First-principles data

At the r2SCAN level, the (01-18) surface of CaAl3 (space group R-3m) shows a surface energy γ of 0.93 J/m^2.